DFT results

formula & case & method & remark & vdW gap d_vdW (atomic plane to atomic plane) [angstrom] & ΔV (top vacuum − bottom vacuum) [mV] & interlayer shear mode of rigid layers [cm-1] & rigid-layer LBM frequency [cm-1] & electrostatic potential offset Δφ of the upper layer relative to the lower (averaged over atomic positions) [mV] \\
\hline
antiparallel bilayer ZnCl₂ (CdI₂ structure) in AbC AcB stacking & stacking listed bottom to top, anions in uppercase & rev-vdW-DF2 & not checked against measurements & 3.090 & 1.9 & 16.6 & 35.6 & 1.9 \\